We ran r²SCAN+rVV10 on r²SCAN geometries on cleavage fracture along a (111) sheet of N_i defects in Ir in No. 225 (3.91 N atoms/nm² (1 per 4 primitive surface cells), charge-neutral supercell, cleaved between atomic layers 2.22 Å apart) (remark: not checked against measurements) and found that its change in the relaxed work of separation per N atom (its segregation energy from the crystal to the new surface, negative if it embrittles) is -3.02 eV, its relative change in the relaxed work of separation (from the pure crystal's) is -32.1 % and its relaxed work of separation (both faces together) is 4.01 J/m².